DFT results

crystal	case	method	remark	Bader effective charge of the reacting Si atom at the reaction's saddle point [e]	Bader effective charge of the reacting N atom at the reaction's saddle point [e]	Bader effective charge of the reacting Cl atom at the reaction's saddle point [e]	Bader effective charge of the reacting H atom at the reaction's saddle point [e]
β-Si3N4(0001) with Cl and NH coverages of 6.0 and 6.0 nm⁻²	etch step (*N)2(*NH)SiCl + HCl(g) → (*N)(*NH)SiCl2 + *NH (HCl breaking the Si-N back bond (to *N)), 1.50 nm² cell	r2SCAN+rVV10	the saddle covers only a later part of the step; the saddle may be that of another motion; charges from the smooth valence density	2.93	-2.02	-0.75	0.47